Relaxed structures from a DFT study of COOH adsorbed on Ru(10-15) precovered with 8.9 O per nm²

They can include metastable forms and reference structures, such as a clean host or a free molecule. Learned potentials proposed many of the starting structures, and made any amorphous part.

A slab (CHO14Ru80), relaxed in rev-vdW-DF2 with the first 40 atoms held:
96
Lattice="12.5651 0 0 -1.1695 10.7792 0 0 0 25" pbc="T T F"
Ru 6.883 0.747 6
Ru 6.591 3.442 6
Ru 6.299 6.136 6
Ru 6.006 8.831 6
Ru 0.308 0.034 6.134
Ru 0.016 2.728 6.134
Ru -0.276 5.423 6.134
Ru -0.569 8.118 6.134
Ru 4.544 1.856 6.803
Ru 4.252 4.551 6.803
Ru 3.96 7.246 6.803
Ru 3.667 9.941 6.803
Ru 10.535 1.143 6.937
Ru 10.242 3.838 6.937
Ru 9.95 6.533 6.937
Ru 9.657 9.227 6.937
Ru 2.498 0.271 7.607
Ru 2.205 2.966 7.607
Ru 1.913 5.661 7.607
Ru 1.621 8.355 7.607
Ru 8.196 2.252 7.741
Ru 7.903 4.947 7.741
Ru 7.611 7.642 7.741
Ru 7.318 10.337 7.741
Ru 0.159 1.381 8.411
Ru -0.134 4.075 8.411
Ru -0.426 6.77 8.411
Ru -0.718 9.465 8.411
Ru 6.149 0.667 8.544
Ru 5.857 3.362 8.544
Ru 5.564 6.057 8.544
Ru 5.272 8.752 8.544
Ru 10.385 2.49 9.214
Ru 10.092 5.185 9.214
Ru 9.8 7.88 9.214
Ru 9.508 10.574 9.214
Ru 3.81 1.777 9.348
Ru 3.518 4.471 9.348
Ru 3.225 7.166 9.348
Ru 2.933 9.861 9.348
Ru 8.34 0.909 10.001
Ru 8.055 3.607 9.999
Ru 7.763 6.29 9.999
Ru 7.478 8.986 10.011
Ru 1.755 0.195 10.09
Ru 1.496 2.872 10.146
Ru 1.194 5.591 10.131
Ru 0.895 8.263 10.111
Ru 5.968 2.008 10.816
Ru 5.679 4.708 10.806
Ru 5.388 7.4 10.803
Ru 5.086 10.104 10.815
Ru 11.978 1.305 10.946
Ru 11.686 3.999 10.932
Ru 11.397 6.7 10.912
Ru 11.115 9.382 10.959
Ru 3.989 0.435 11.628
Ru 3.654 3.142 11.603
Ru 3.341 5.817 11.605
Ru 3.077 8.486 11.589
Ru 9.699 2.428 11.83
Ru 9.418 5.111 11.842
Ru 9.098 7.806 11.829
Ru 8.797 10.485 11.819
Ru 0.743 9.588 12.325
Ru 1.616 1.545 12.425
Ru 1.395 4.228 12.351
Ru 1.101 6.984 12.362
Ru 7.503 0.818 12.512
Ru 7.219 3.516 12.496
Ru 6.923 6.202 12.5
Ru 6.61 8.895 12.499
O 9.332 1.01 13.22
Ru 11.955 2.715 13.175
O 9.033 3.711 13.246
Ru 11.72 5.353 13.172
O 8.745 6.403 13.234
Ru 11.381 8.113 13.172
O 8.403 9.086 13.234
Ru 11.043 10.691 13.183
O 2.876 0.24 13.28
Ru 5.358 1.986 13.371
Ru 5.023 4.643 13.362
Ru 4.728 7.318 13.361
Ru 4.484 10 13.372
O 0.546 1.402 14.124
O 0.444 4.145 14.108
O 0.104 6.887 14.08
O 5.431 0.596 14.686
O 5.08 3.295 14.729
O 4.722 5.968 14.713
O 4.468 8.654 14.721
C 10.571 8.769 14.927
O 10.414 10.007 15.105
O 10.216 7.918 15.875
H 9.835 8.415 16.637

A slab (CHO14Ru80), relaxed in rev-vdW-DF2 with the first 40 atoms held:
96
Lattice="12.5651 0 0 -1.1695 10.7792 0 0 0 25" pbc="T T F"
Ru 6.883 0.747 6
Ru 6.591 3.442 6
Ru 6.299 6.136 6
Ru 6.006 8.831 6
Ru 0.308 0.034 6.134
Ru 0.016 2.728 6.134
Ru -0.276 5.423 6.134
Ru -0.569 8.118 6.134
Ru 4.544 1.856 6.803
Ru 4.252 4.551 6.803
Ru 3.96 7.246 6.803
Ru 3.667 9.941 6.803
Ru 10.535 1.143 6.937
Ru 10.242 3.838 6.937
Ru 9.95 6.533 6.937
Ru 9.657 9.227 6.937
Ru 2.498 0.271 7.607
Ru 2.205 2.966 7.607
Ru 1.913 5.661 7.607
Ru 1.621 8.355 7.607
Ru 8.196 2.252 7.741
Ru 7.903 4.947 7.741
Ru 7.611 7.642 7.741
Ru 7.318 10.337 7.741
Ru 0.159 1.381 8.411
Ru -0.134 4.075 8.411
Ru -0.426 6.77 8.411
Ru -0.718 9.465 8.411
Ru 6.149 0.667 8.544
Ru 5.857 3.362 8.544
Ru 5.564 6.057 8.544
Ru 5.272 8.752 8.544
Ru 10.385 2.49 9.214
Ru 10.092 5.185 9.214
Ru 9.8 7.88 9.214
Ru 9.508 10.574 9.214
Ru 3.81 1.777 9.348
Ru 3.518 4.471 9.348
Ru 3.225 7.166 9.348
Ru 2.933 9.861 9.348
Ru 8.344 0.902 10.006
Ru 8.046 3.598 10.003
Ru 7.757 6.295 10.01
Ru 7.463 8.989 10.005
Ru 1.778 0.197 10.12
Ru 1.486 2.886 10.112
Ru 1.192 5.591 10.119
Ru 0.898 8.278 10.125
Ru 5.98 2.011 10.803
Ru 5.687 4.709 10.801
Ru 5.402 7.404 10.801
Ru 5.101 10.096 10.809
Ru 11.395 6.671 10.949
Ru 11.094 9.385 10.947
Ru 11.981 1.311 10.961
Ru 11.686 3.992 10.951
Ru 3.932 0.425 11.589
Ru 3.634 3.118 11.591
Ru 3.349 5.819 11.595
Ru 3.052 8.513 11.591
Ru 9.7 2.401 11.829
Ru 9.4 5.12 11.841
Ru 8.815 10.492 11.846
Ru 9.109 7.802 11.855
Ru 1.679 1.551 12.345
Ru 1.453 4.247 12.309
Ru 0.827 9.639 12.34
Ru 1.139 6.945 12.351
Ru 7.482 0.812 12.52
Ru 7.151 3.503 12.517
Ru 6.901 6.202 12.509
Ru 6.608 8.895 12.517
O 9.3 1.006 13.236
Ru 11.992 2.687 13.23
O 8.954 3.687 13.186
Ru 11.691 5.311 13.23
Ru 11.395 8.047 13.171
Ru 11.095 10.739 13.181
O 8.713 6.401 13.276
O 8.425 9.092 13.251
Ru 5.276 1.927 13.353
Ru 4.984 4.637 13.354
Ru 4.7 7.325 13.355
Ru 4.406 10.017 13.355
O 0.575 4.142 14.035
O 0.704 1.409 14.082
O 0.115 6.833 14.061
O -0.173 9.516 14.059
O 5.246 0.566 14.697
O 4.955 3.264 14.687
O 4.678 5.962 14.7
O 4.366 8.65 14.694
C 10.661 4.438 14.8
O 10.902 3.233 15.033
H 9.58 5.934 15.175
O 9.816 5.075 15.592

A slab (CHO14Ru80), relaxed in rev-vdW-DF2 with the first 40 atoms held:
96
Lattice="12.5651 0 0 -1.1695 10.7792 0 0 0 25" pbc="T T F"
Ru 6.883 0.747 6
Ru 6.591 3.442 6
Ru 6.299 6.136 6
Ru 6.006 8.831 6
Ru 0.308 0.034 6.134
Ru 0.016 2.728 6.134
Ru -0.276 5.423 6.134
Ru -0.569 8.118 6.134
Ru 4.544 1.856 6.803
Ru 4.252 4.551 6.803
Ru 3.96 7.246 6.803
Ru 3.667 9.941 6.803
Ru 10.535 1.143 6.937
Ru 10.242 3.838 6.937
Ru 9.95 6.533 6.937
Ru 9.657 9.227 6.937
Ru 2.498 0.271 7.607
Ru 2.205 2.966 7.607
Ru 1.913 5.661 7.607
Ru 1.621 8.355 7.607
Ru 8.196 2.252 7.741
Ru 7.903 4.947 7.741
Ru 7.611 7.642 7.741
Ru 7.318 10.337 7.741
Ru 0.159 1.381 8.411
Ru -0.134 4.075 8.411
Ru -0.426 6.77 8.411
Ru -0.718 9.465 8.411
Ru 6.149 0.667 8.544
Ru 5.857 3.362 8.544
Ru 5.564 6.057 8.544
Ru 5.272 8.752 8.544
Ru 10.385 2.49 9.214
Ru 10.092 5.185 9.214
Ru 9.8 7.88 9.214
Ru 9.508 10.574 9.214
Ru 3.81 1.777 9.348
Ru 3.518 4.471 9.348
Ru 3.225 7.166 9.348
Ru 2.933 9.861 9.348
Ru 8.343 0.912 9.993
Ru 8.053 3.599 9.985
Ru 7.793 6.29 10.015
Ru 7.466 8.993 9.997
Ru 1.752 0.198 10.098
Ru 1.2 5.594 10.148
Ru 0.877 8.265 10.101
Ru 1.489 2.883 10.152
Ru 5.968 2.02 10.816
Ru 5.685 4.707 10.799
Ru 5.39 7.405 10.805
Ru 5.076 10.091 10.829
Ru 11.978 1.297 10.934
Ru 11.691 3.981 10.91
Ru 11.366 6.686 10.908
Ru 11.13 9.388 10.972
Ru 3.999 0.461 11.63
Ru 3.651 3.146 11.611
Ru 3.359 5.798 11.621
Ru 3.128 8.497 11.624
Ru 9.703 2.424 11.832
Ru 9.388 5.159 11.775
Ru 9.082 7.754 11.757
Ru 8.796 10.492 11.812
Ru 1.612 1.554 12.423
Ru 1.384 4.25 12.363
Ru 6.965 6.204 12.446
Ru 1.016 6.925 12.425
Ru 0.722 9.624 12.395
Ru 7.529 0.825 12.496
Ru 7.237 3.545 12.488
Ru 6.624 8.873 12.497
O 9.332 1.016 13.247
Ru 11.951 2.703 13.164
O 9.055 3.813 13.22
Ru 11.641 5.356 13.156
Ru 11.275 8.092 13.199
O 8.432 8.998 13.187
Ru 11.042 10.703 13.179
O 2.903 0.335 13.292
O 2.026 8.392 13.283
Ru 5.392 1.994 13.378
Ru 5.048 4.63 13.361
Ru 4.799 7.293 13.368
Ru 4.543 10.04 13.389
O 0.553 1.411 14.132
O 0.384 4.162 14.099
O -0.065 6.858 14.141
O 5.515 0.618 14.713
O 5.122 3.296 14.741
O 4.847 5.963 14.729
O 4.639 8.666 14.707
C 10.492 8.818 14.931
O 10.36 10.062 15.089
O 10.12 7.995 15.902
H 9.765 8.522 16.656

A slab (O12Ru80), relaxed in rev-vdW-DF2 with the first 40 atoms held:
92
Lattice="12.5651 0 0 -1.1695 10.7792 0 0 0 25" pbc="T T F"
Ru 6.883 0.747 6
Ru 6.591 3.442 6
Ru 6.299 6.136 6
Ru 6.006 8.831 6
Ru 0.308 0.034 6.134
Ru 0.016 2.728 6.134
Ru -0.276 5.423 6.134
Ru -0.569 8.118 6.134
Ru 4.544 1.856 6.803
Ru 4.252 4.551 6.803
Ru 3.96 7.246 6.803
Ru 3.667 9.941 6.803
Ru 10.535 1.143 6.937
Ru 10.242 3.838 6.937
Ru 9.95 6.533 6.937
Ru 9.657 9.227 6.937
Ru 2.498 0.271 7.607
Ru 2.205 2.966 7.607
Ru 1.913 5.661 7.607
Ru 1.621 8.355 7.607
Ru 8.196 2.252 7.741
Ru 7.903 4.947 7.741
Ru 7.611 7.642 7.741
Ru 7.318 10.337 7.741
Ru 0.159 1.381 8.411
Ru -0.134 4.075 8.411
Ru -0.426 6.77 8.411
Ru -0.718 9.465 8.411
Ru 6.149 0.667 8.544
Ru 5.857 3.362 8.544
Ru 5.564 6.057 8.544
Ru 5.272 8.752 8.544
Ru 10.385 2.49 9.214
Ru 10.092 5.185 9.214
Ru 9.8 7.88 9.214
Ru 9.508 10.574 9.214
Ru 3.81 1.777 9.348
Ru 3.518 4.471 9.348
Ru 3.225 7.166 9.348
Ru 2.933 9.861 9.348
Ru 8.338 0.904 10.007
Ru 8.046 3.599 10.008
Ru 7.753 6.294 10.007
Ru 7.461 8.989 10.008
Ru 1.78 0.194 10.122
Ru 1.487 2.889 10.122
Ru 1.195 5.583 10.123
Ru 0.903 8.278 10.122
Ru 5.984 2.013 10.806
Ru 5.691 4.707 10.806
Ru 5.398 7.403 10.806
Ru 5.106 10.098 10.806
Ru 11.97 1.299 10.94
Ru 11.679 3.994 10.941
Ru 11.386 6.688 10.941
Ru 11.094 9.383 10.941
Ru 3.927 0.427 11.598
Ru 3.635 3.122 11.597
Ru 3.343 5.816 11.598
Ru 3.051 8.511 11.597
Ru 9.687 2.414 11.841
Ru 9.395 5.109 11.841
Ru 9.102 7.803 11.841
Ru 8.811 10.498 11.841
Ru 1.698 1.548 12.334
Ru 1.409 4.242 12.336
Ru 1.116 6.938 12.335
Ru 0.823 9.633 12.336
Ru 7.486 0.812 12.518
Ru 7.19 3.507 12.521
Ru 6.901 6.203 12.517
Ru 6.607 8.897 12.518
O 9.306 1.009 13.243
Ru 11.965 2.663 13.164
O 9.011 3.704 13.243
Ru 11.674 5.356 13.164
O 8.721 6.399 13.243
Ru 11.381 8.052 13.164
O 8.427 9.094 13.243
Ru 11.089 10.746 13.164
Ru 5.281 1.935 13.354
Ru 4.989 4.633 13.354
Ru 4.697 7.325 13.354
Ru 4.405 10.021 13.354
O 0.688 1.438 14.055
O 0.396 4.133 14.056
O 0.104 6.828 14.053
O -0.188 9.523 14.055
O 5.25 0.57 14.694
O 4.954 3.265 14.692
O 4.664 5.96 14.694
O 4.372 8.655 14.692
